Computed values

- GaTlSe2 (#140), (100) slab, film thickness 3.9 Å: r²SCAN valence band maximum below the vacuum level 5.71 eV